Calculated properties

## monoclinic HfO2(-111) with hydroxyl coverages of 2.3 OH/nm² (terminal) and 2.3 OH/nm² (bridging), reaction O-H* + O-Ga(OH)2* → (O)2Ga(OH)* + H2O (condensation; following O-H* + GaMe3 → O-GaMe2* + CH4 and then O-GaMe2* + H2O → O-GaMe(OH)* + CH4 and then O-GaMe(OH)* + H2O → O-Ga(OH)2* + CH4; the grafted Ga is bonded to one O and one OH of the surface), 1.31 nm² cell
transition-state theory on r²SCAN+rVV10 results
remark: not checked against measurements; the products lie above the transition state
log10(k/s⁻¹) at 100 °C: -3.9
log10(k/s⁻¹) at 200 °C: -0.4
log10(k/s⁻¹) at 300 °C: 1.8
log10(k/s⁻¹) at 400 °C: 3.4

## non-crystalline In-Ga oxide of metal composition In:Ga = 1:2, O atom (bonded to 1 In and 2 Ga; 3.00 Å from the defect) at interstitial H (charge -1; as a hydroxyl; nearest metals Ga at 2.5 Å, In at 2.7 Å, Ga at 2.8 Å, Ga at 3.0 Å and In at 3.1 Å)
r²SCAN results
remark: not checked against measurements; a learned potential made the glass; metals trap two of the electrons, and in HSE06 such forms are almost never as stable as charge +1; without the cell's charged background, about 0.2 eV higher per unit of positive charge; with the core hole its sign may differ
O 1s binding energy shift in the initial-state approximation, relative to the O mean in the pristine film: 0.16 eV
initial-state O 1s core-level binding energy shift relative to the same atom in the defect-free structure: -0.06 eV

## H–Si(100)(2×1) with one Si–H bond per dimer atom, band of the N-C stretch of CH2 bonded to C and N (mixed with the N-C stretch of CH3 bonded to N; the higher in wavenumber of 2 such; 3 modes per cell) at the reacting site after the step Si-H* + Hf(NEtMe)4 → Si-Hf(NEtMe)3* + HNEtMe, 1.2 nm² cell
r²SCAN+rVV10 results
remark: the product may have lower forms
ω_harm (lowest mode of the band): 1175 cm^-1
harmonic wave number of the uppermost mode in the band: 1194 cm^-1

## hexagonal tantalum nitride (TaN) [P-62m], Sn replacing Ta, the lowest of the inequivalent sites, rich limits set by the pure elements or spontaneous vacancies, ignoring other compounds
PBEsol on r²SCAN geometries results
remark: not checked against measurements; may not be converged with the cell's size
solution energy of Sn under Ta-rich conditions, relative to bulk Sn: 3.91 eV
solution energy of Sn under N-rich conditions, relative to bulk Sn: 1.22 eV

## gas-phase dissociative ionization e⁻ + MnCp(CO)2(PH3) → Mn(CO)2(PH3)⁺ + Cp + 2 e⁻
r²SCAN-D4//ωB97X-D3(BJ) results
remark: not checked against measurements; the double hybrid and the other functionals disagree
E_th (thermochemical, 0 K): 11.04 eV

## orthorhombic disilicon dinitride oxide (Si2N2O) [Cmc21], Ni replacing Si, charge -2, spin 1, about C1 symmetry, nucleus: N with 2 Si at 1.64 to 1.65 Å and 1 Ni at 1.93 Å, 1.93 Å from the atom with the most spin
HSE06 results
isotropic part of the nitrogen-14 hyperfine tensor: 2.39 MHz
¹⁴N anisotropic hyperfine constant b (A∥ = a + 2b): 1.16 MHz
Voronoi atomic spin population ρ: 0.039 electrons
s-projected spin magnetization within the atom's PAW sphere: 0.002 electrons
l = 1 component of the spin population in the atom's PAW sphere: 0.021 electrons

## tetragonal dimolybdenum nitride (Mo2N) [I41/amd], diffusion of interstitial Ga
r²SCAN results
q_Bader(Ga) at the transition state: -0.17 e
magnetic moment of Ga at the transition state: 0 μ_B
relaxation volume at the saddle point: 21.4 Å³
shortest Ga-Mo interatomic distance at the saddle point: 2.23 Å
shortest Ga-N interatomic distance at the saddle point: 2.70 Å

## the first intermediate in the aqueous cleavage of the Si-H bond of SiH2(OH)-H by OH⁻, 3 further explicit waters, etchant at 1 mol/L, associative path; at this point: adduct
B3LYP-D4/C-PCM results
silicon–hydrogen separation along the bond to the leaving group: 1.495 Å

## amorphous phase of In-Ga-Zn-O with 3:2:1 cation stoichiometry, O atom (bonded to 1 In and 2 Ga at 1.85 to 2.07 Å), defect-free, quenched sample 5
LAK on r²SCAN geometries results
remark: such values missed their lab check; a learned potential made the glass
¹⁷O quadrupole coupling constant (C_Q): 4.90 MHz

## an As dangling bond (backed by three Ga) near the interface of HfO2 on GaAs(110), 1.2 Å into the GaAs from interface 2, the lower (110) face of GaAs against HfO2, total charge 0, reaction: As• + HF → As-F + H
HISS results
remark: one path at one site in one model; the dangling bond's spin starts on another atom; the released atom ends up bonded, not free; an end point may not be fully relaxed; the path dips below its start; the reactants have a lower arrangement; not checked against measurements
initial-state energy relative to the isolated neutral dangling bond and gas-phase HF: 0.30 eV

## V_C near the interface in SiO2/4H-SiC model 3, with SiO2 on both polar faces, 3.8 Å into the 4H-SiC from interface 1, the Si face, (0001), of 4H-SiC against SiO2, at a site bonded to 4 Si
HSE06 results
remark: one site in one model; this method missed its lab check
(-1/-2) charge transition level above the VBM of 4H-SiC: 2.73 eV
-1/-2 ionization level below the CBM of 4H-SiC: 0.40 eV
ε(-1/-2) − E_VBM, a-SiO2: 5.20 eV
E_CBM(a-SiO2) − ε(-1/-2): 2.27 eV

## reaction Ir(MeCp)(cod)* → Ir(cod)* + (MeCp)* on Ir(111) precovered with 3.7 NH per nm², 1.61 nm² cell, cod: 1,5-cyclooctadiene
RPBE//rev-vdW-DF2 results
remark: the layer has a lower arrangement that the search missed; the barrier may be too high, as the path starts above the reactants' lowest state; the search may have missed a lower arrangement of the layer; the saddle is mainly another motion than the bond's breaking; the reactant is unbound in this method, so this means little
activation energy (E_a) relative to the adsorbed reactant state: 1.92 eV

## MoH2(O)Cl2 + SiH4 → MoH3(O)Cl + SiH3Cl (gas-phase ligand exchange)
r²SCAN-D4 on a saddle from the learned potential OrbMol-v2 results
remark: not checked against measurements; DFT didn't confirm this saddle
electronic energy of the singlet transition state relative to the separated reactants: 69.8 kJ/mol

## (0001)-oriented beta-Si3N4 with surface concentrations of 6.0 NH2/nm2 and 6.0 NH/nm2, reaction N-H* + N-ZnEt* → (N)2Zn* + C2H6 (later ligand exchange; following N-H* + ZnEt2 → N-ZnEt* + C2H6; the grafted Zn is bonded to one N and one NH2 of the surface), 1.50 nm² cell
r²SCAN+rVV10 results
remark: may be largely strain
zero-point correction to the reaction energy to the separated products: -0.03 eV

## H2 adsorbed on Mo(321) precovered with 3.6 N(CH3)2 per nm², 1.11 nm² cell
r²SCAN+rVV10//rev-vdW-DF2 results
remark: the same calculation in rev-vdW-DF2 missed its lab check on clean surfaces; an adsorbed state may be short-lived; it may split as it lands
surface binding energy of the adsorbate, E_b (negative if bound): -0.43 eV
E_ads − E_ads(clean surface), positive if weaker: 0.14 eV

## MFM capacitor at V = 0 (film: Pca21 Hf0.5Zr0.5O2 (001), both electrodes: TiN (111) with Ti termination), 8 cation planes thick, ordered alloy, rock-salt TiN strained to fit the film, single domain, polarization counted from cubic fluorite, with Al in place of all the outermost cations and 1/2 O removed for each outermost cation at its top interface, at the top electrode
r²SCAN+rVV10 results
remark: this method missed its lab check; an interface reacted; includes any change in the interface's bonding
Δφ_Bn on switching P from pointing toward the electrode to pointing away from it: 0.96 eV
effective electrode screening length (λ_eff): 0.095 Å